Calculated properties

r2SCAN+rVV10 predicts that chromium tetraboride (100) [Pnnm] on SrBiO$_{3}$ (011) [P2$_{1}$/c] (remark: this method failed a lab check: work of separation) has a work of separation of 3.65 J/m².
r2SCAN+rVV10 predicts that cadmium tin phosphide (100) [I-42d] on copper aluminum ditelluride (001) [I-42d], coincidence cell 2 has a work of separation of 1.95 J/m², a shortest distance across of 2.23 Å and an interface dipole of -0.89 eV.
r2SCAN+rVV10 predicts that Y$_{2}$BiO$_{2}$ (103) [I4/mmm] on red lead (100) [Pbam] (remark: this method failed a lab check: work of separation) has a work of separation of 1.52 J/m².
r2SCAN+rVV10 gives MgAg (110) [Pm-3m] on carbon (0001) [P6$_{3}$/mmc] a work of separation of 0.34 J/m², a shortest distance across of 3.39 Å and a contact potential of -0.11 eV.
r2SCAN+rVV10 predicts that tantalum nitride (10-10) [P-6m2] on indium monoselenide (0001) [R3m] (remark: this method failed a lab check: work of separation) has a work of separation of 0.32 J/m².
r2SCAN+rVV10 predicts that molybdenum dioxide (001) [P4$_{2}$/mnm] on lanthanum vanadate (001) [P2$_{1}$/c] (remark: this method failed a lab check: work of separation) has a work of separation of 1.18 J/m².
r2SCAN+rVV10 gives calcium sulfide (100) [Fm-3m] on indium monoselenide (0001) [P6$_{3}$/mmc] a work of separation of 0.27 J/m², a shortest distance across of 3.40 Å and an interface dipole of -0.19 eV.
r2SCAN+rVV10 predicts that yttrium (0001) on an yttrium fluoride (010) (β-YF3 type) substrate (remark: this method failed a lab check: a work of adhesion's change between two substrates) has a work of separation of 0.90 J/m², a work of adhesion (at most twice the metal's surface energy) of 0.90 J/m² and a contact angle of 105 degrees.
r2SCAN+rVV10 predicts that tantalum (110) on a Ti-terminated Ti$_{2}$GaC (0001) (211 MAX type) substrate has a work of separation of 4.85 J/m², a work of adhesion (at most twice the metal's surface energy) of 4.85 J/m², a contact angle of 46 degrees and a spacing of 2.49 Å.
r2SCAN+rVV10 predicts that molybdenum monoboride (001) [I4$_{1}$/amd] on radium fluoride (110) [Fm-3m] (remark: this method failed a lab check: work of separation) has a work of separation of 0.44 J/m².
r2SCAN+rVV10 gives iron (110) on a B-terminated hafnium diboride (0001) (aluminium diboride type) substrate a work of separation of 5.48 J/m², a work of adhesion (at most twice the metal's surface energy) of 5.48 J/m², a contact angle of 22 degrees and a spacing of 1.73 Å.
r2SCAN+rVV10 gives molybdenum dioxide (100) [P4$_{2}$/mnm] on pentatungsten trisilicide (101) [I4/mcm] a work of separation of 2.66 J/m², a shortest distance across of 1.76 Å and a contact potential of 1.46 eV.
r2SCAN+rVV10 gives Ti$_{4}$O$_{5}$ (001) [I4/m] on ScPt$_{3}$ (100) [Pm-3m] a work of separation of 3.93 J/m², a shortest distance across of 2.38 Å and a contact potential of -3.15 eV.
r2SCAN+rVV10 gives CoGa$_{3}$ (001) [P4$_{2}$/mnm] on bismuth oxychloride (001) [P4/nmm] (remark: this method failed a lab check: work of separation) a work of separation of 0.37 J/m².
r2SCAN+rVV10 predicts that rhenium (0001) on a lanthanum indate (100) (orthorhombic perovskite type) substrate (remark: this method failed a lab check: a work of adhesion's change between two substrates) has a work of separation of 2.18 J/m², a work of adhesion (at most twice the metal's surface energy) of 2.18 J/m² and a contact angle of 109 degrees.
r2SCAN+rVV10 predicts that C2/c ZnSiO3(100) on P42/mnm MgF2(101) has a work of separation of 0.89 J/m², a shortest distance across of 1.99 Å and an interface dipole of -1.53 eV.